{"compound": "chlorinated monoclinic HfO2(-111), with 2.3 terminal Cl and 6.9 bridging Cl per nm²", "system": "recoil ejection of Cl from the surface, kick 25° from the outward normal at a random open azimuth to the Cl atom, which has 1 Cl-Hf bond to the surface and is outermost, 1.31 nm² cell at 0 K", "method": "r²SCAN", "remark": "not checked against measurements", "rigid dissociation energy for loss of neutral Cl (no atoms relaxed) [eV]": 5.28}